BiCrO3 [C2/c] by r2SCAN+U => D_calc 8.61 g/cm3, energy relative to competing phases 20 meV atom⁻¹; vs observed: density = 8.715 g/cm³ (perovskite, from unit-cell volume)
cadmium telluride [P6₄22] by r2SCAN+rVV10 => D_calc 6.47 g/cm3, cohesive energy (E_coh) 2.36 eV atom⁻¹; vs observed: CdTe (F-43m): density = 5.851 g/cm³ (single crystal), cohesive energy = 2.2 eV per atom
AgAu₂BiO [I4/mmm] by r2SCAN+rVV10 => D_calc 13.06 g/cm3, energy relative to competing phases 158 meV atom⁻¹, cohesive energy (E_coh) 3.57 eV atom⁻¹, DOS at the Fermi level 0.43 per eV per atom
SrGaS₃ [Pbca] by r2SCAN+rVV10 => D_calc 3.65 g/cm3, energy relative to competing phases 19 meV atom⁻¹, cohesive energy (E_coh) 4.29 eV atom⁻¹